Crystal & System & Theory & Remark & Result \\
\hline
otherwise H-covered Si(110) & band of the Ge-H stretch of GeH bonded to Ge and two Si (one mode per cell) at the reacting site after the step SiH2Cl2(g) → SiHCl2* + H* (at two bonded surface atoms (bare Ge and bare Ge)), 1.3 nm² cell & r²SCAN+rVV10 & the product may have lower forms & avg. bond length (stretching bonds) 1.539 Å; longitudinal interatomic force constant (Cartesian IFC) of the bond 15.0 eV/Å² \\
α-cristobalite SiO2(101) with 4.9 single silanols per nm² & band of the antisymmetric C-H stretch of CH3 bonded to N (the lower in wavenumber of 2 such; 5 modes per cell) at the reacting site before the step O-Hf(C5H5)(NMe2)2* → O-HfH(C5H5)(NMe2)* + MeN=CH2 (earlier: HfCp(NMe2)3 binds at O-H and loses NMe2 as HNMe2), 1.6 nm² cell & rev-vdW-DF2 & - & avg. bond length (stretching bonds) 1.108 Å \\
β-Si3N4(0001) with 6.0 F and 6.0 NH per nm² & band of the antisymmetric Si-N stretch of NH bonded to two Si (mixed with the bend of NH bonded to two Si; motion of the slab's own bonds; 9 modes per cell), 1.5 nm² cell & rev-vdW-DF2 & - & avg. bond length (stretching bonds) 1.703 Å \\
hydroxylated alpha-Al$_2$O$_3$ (0001) carrying 15.3 × 10¹⁴ bridging OH/cm² & band of the Al-O stretch of OH bonded to two Al (one mode per cell) at the reacting site after the step O-H* + MoF6 → O-MoF5* + HF, 1.4 nm² cell & rev-vdW-DF2 & the product may have lower forms & avg. bond length (stretching bonds) 1.810 Å \\
pristine Ru(0001) slab & band of the Ru-C stretch of CH2 bonded to C and three Ru (mixed with the skeletal bend at Ru bonded to C and 9 Ru; one mode per cell) at the reacting site before the step Et* + H* → C2H6 (earlier: C2H6 dissociates at a bond to H), 1.0 nm² cell & DFT-PBEsol & - & avg. bond length (stretching bonds) 2.160 Å \\
Ge(100)-(2×1), with one OH and one H on each dimer, and every OH on the same side of the row & band of the antisymmetric N-C stretch of CH3 bonded to N (mixed with the skeletal bend at Hf bonded to three N and O; 3 modes per cell) at the reacting site after the step O-H* + Hf(NMe2)4 → O-Hf(NMe2)3* + HNMe2, 1.3 nm² cell & rev-vdW-DF2 & the product may have lower forms & avg. bond length (stretching bonds) 1.456 Å \\
hydroxylated monoclinic HfO$_2$($\bar{1}$11) with terminal and bridging OH densities of 2.3 and 2.3 nm⁻² respectively & band of the O-H stretch of hydrogen-bonded OH bonded to two Hf (one mode per cell) at the reacting site after the step O-H* + O-HfCl3* → (O)2HfCl2* + HCl (earlier: HfCl4 binds at O-H and loses Cl as HCl), 1.3 nm² cell & rev-vdW-DF2 & the product may have lower forms & avg. bond length (stretching bonds) 1.011 Å \\
AlN(10$\bar{1}$0) passivated with one NH$_2$ group on every outermost Al and one H atom on every outermost N & band of the C-H stretch of CH2 bonded to C and N (the 3rd highest in wavenumber of 3 such; 4 modes per cell) at the reacting site after the step N-H* + Hf(NEtMe)4 → N-Hf(NEtMe)3* + HNEtMe, 0.9 nm² cell & DFT-PBEsol & the product may have lower forms & avg. bond length (stretching bonds) 1.118 Å \\